When AlNi (space group Pm-3m) ([110] tensile deformation with full transverse and shear relaxation) is calculated with r2SCAN meta-GGA (remark: not checked against measurements; in r2SCAN an instability sets in before the peak), the ε_eng at peak tensile stress is 22.5 %. When Al2O3 (space group R-3c) (corundum-type structure, in tension along [10-11], other stresses relaxed) is calculated with RPBE (remark: not checked against measurements), the ε_eng at peak tensile stress is 12.5 %. We ran r2SCAN meta-GGA on TaN (space group Fm-3m) ([100] tensile deformation with full transverse and shear relaxation) (remark: not checked against measurements; in r2SCAN the structure is unstable, or nearly so, even before it's strained; earlier instabilities weren't tested) and found that its ε_eng at peak tensile stress is 11.6 %. We ran r2SCAN meta-GGA on HfO2 (space group P2_1/c) (baddeleyite, a < b < c, β = 100°, uniaxial tensile stress along [101]) (remark: not checked against measurements) and found that its ε_eng at peak tensile stress is 5.6 %. We ran r2SCAN meta-GGA on GaN (space group P63mc) (wurtzite structure, in tension along [2-1-13], other stresses relaxed) (remark: not checked against measurements) and found that its ε_eng at peak tensile stress is 20 %. When MoSi2 (space group I4/mmm) (C11b-type structure, tensile axis [100], uniaxial stress state) is calculated with r2SCAN meta-GGA (remark: not checked against measurements; in r2SCAN an instability sets in before the peak), the ε_eng at peak tensile stress is 16.4 %. We ran RPBE on NbLiO3 (space group R3c) (LiNbO3 structure, under uniaxial tensile stress along [10-10]) (remark: not checked against measurements; the functionals may not fail in the same way) and found that its ε_eng at peak tensile stress is 5.3 %. We ran DFT (PBEsol) on ZrN (space group Fm-3m) ([100] tensile deformation with full transverse and shear relaxation) (remark: not checked against measurements; in r2SCAN an instability sets in before the peak) and found that its ε_eng at peak tensile stress is 12.5 %. We ran DFT (PBEsol) on SiC (space group F-43m) ([111] tensile deformation with full transverse and shear relaxation) (remark: not checked against measurements) and found that its ε_eng at peak tensile stress is 15 %. We ran r2SCAN meta-GGA on RuSi (space group Pm-3m) (in tension along [100], other stresses relaxed) (remark: not checked against measurements; in r2SCAN an instability sets in before the peak) and found that its ε_eng at peak tensile stress is 10.9 %. We ran DFT (PBEsol) on HfN (space group Fm-3m) ([100] tensile deformation with full transverse and shear relaxation) (remark: not checked against measurements; in r2SCAN an instability sets in before the peak) and found that its ε_eng at peak tensile stress is 10 %. We ran RPBE on Al (space group Fm-3m) ([210] tensile deformation with full transverse and shear relaxation) (remark: not checked against measurements) and found that its ε_eng at peak tensile stress is 15 %.